Calculated properties

Calculations on Xe_{i}^{0} in orthorhombic Sc2ZrO (space group Cmmm, #65) (36-atom cell) with r²SCAN yield a DOS near EF (about ±0.4 eV) of 0.703 states/eV per atom. With HSE, we obtain for V_{Pd}^{0} in triclinic Ba3PdSn3 (space group P-1, #2) (28-atom cell) a DOS near EF (about ±0.4 eV) of 0.418 states/eV per atom. With GGA-PBEsol, we obtain for S_{Cl} in tetragonal Cu2Te2O5Cl2 (space group P-4, #81) (1 in 8) (remark: not the ground state) a cell spin magnetic moment of 7 Bohr magnetons and a highest spin moment of any atom of 0.580 Bohr magnetons. With r²SCAN, we obtain for tetragonal Sr4CaBi2O2 (space group P4/mmm, #123) a hole conductivity effective mass (directional harmonic mean) of 0.211 mₑ, an isotropic shear modulus μ (Hill approximation) of 28.91 GPa, an E_Hill of 71.96 GPa, an elastic modulus C11 of 76.07 GPa, an elastic modulus C12 of 43.53 GPa and an elastic modulus C13 of 22.59 GPa. Calculations on a (010) film of Y7Pd2S2 (about 15 Å thick (on the ordered crystal's own axes), with Bi for the outermost Y) with SG4 yield a DOS near EF (about ±0.2 eV) of 1.016 states/eV per atom. Calculations on hexagonal Zr2NiAsP (space group P63/mmc, #194) with GGA-PBEsol yield a heat of formation of -1.27 eV atom⁻¹. Calculations on a (100) slab of tetragonal MgZn2Te3 (space group I-4m2, #119) (6.5 Å film) with HSE yield a theoretical E_gap of 2.54 eV. Calculations on Fe substituting for Co (next to 9 Co and 3 Cu) in Co4Ag5Cu3 (space group P3m1) (8.33% Fe) with r²SCAN yield a DOS near EF (about ±0.4 eV) of 0.550 states/eV per atom, a spin polarization near the Fermi level of -51.61 %, a cell spin magnetic moment of 23.24 Bohr magnetons and a highest spin moment of any atom of 3.017 Bohr magnetons.